Calculated properties

Calculations on Co1 Ga1 Mn1 Ti1 in F-43m, cubic with DFT (r2SCAN) yield a Ti magnetic moment of -0.54 μB, a Mn magnetic moment of 3.56 μB and a Co magnetic moment of 1.60 μB. With r2SCAN+rVV10, we obtain for EuICl in Pnma a Eu magnetic moment of 6.89 μB and an I magnetic moment of -0.03 μB. With r2SCAN+rVV10, we obtain for Ce3 Pu1 Rb4 Te8 in R-3m, rhombohedral a Pu magnetic moment of 4.98 μB. Calculations on Cu2 Mn1 Pd1 in Pmmn, orthorhombic with DFT (r2SCAN) yield a Mn magnetic moment of 4.03 μB, a Pd magnetic moment of 0.17 μB and a Cu magnetic moment of 0.07 μB. Calculations on Ag1 O8 Ru2 Sr1 in C2/m, monoclinic with DFT (r2SCAN) yield an Ag magnetic moment of -0.03 μB and a Ru magnetic moment of 0.60 μB. Calculations on Ni3 P4 Ru1 Y2 in P-4m2, tetragonal with DFT (r2SCAN) yield a Ru magnetic moment of 0.24 μB. With DFT (r2SCAN), we obtain for Ag1 Fe1 La3 in C2/m, monoclinic a Fe magnetic moment of 2.46 μB. With r2SCAN+U, we obtain for Ac2 Np1 O5 in C2/c, monoclinic a Np magnetic moment of 2.58 μB. Calculations on Co8 Ga3 Ge1 Mn4 in R-3m, rhombohedral with DFT (r2SCAN) yield a Ge magnetic moment of -0.05 μB. Calculations on Cs1 Np1 O8 P2 in P-3, trigonal with r2SCAN+U yield a Np magnetic moment of 1.87 μB. Calculations on CsMnFeCl6 in P312 with r2SCAN+U+rVV10 yield a Mn magnetic moment of 4.47 μB, a Fe magnetic moment of -4.07 μB and a Cl magnetic moment of -0.08 μB. With DFT (r2SCAN), we obtain for Ni4 Rh1 Ti1 in P6/mmm, hexagonal a Ti magnetic moment of -0.22 μB, a Ni magnetic moment of 0.46 μB and a Rh magnetic moment of 0.18 μB. With DFT (r2SCAN), we obtain for Mo1 Ni9 Sn2 in P4/mmm, tetragonal a Mo magnetic moment of 0.27 μB. Calculations on Cu1 Ir1 Ni2 O6 in P1, triclinic with r2SCAN+U yield a Cu magnetic moment of 0.60 μB and an Ir magnetic moment of -0.91 μB. With DFT (r2SCAN), we obtain for Mn1 Ti1 in Pm-3m, cubic a Ti magnetic moment of -0.80 μB. Calculations on VMoSe4 in P-6m2 with r2SCAN+rVV10 yield a V magnetic moment of 1.03 μB.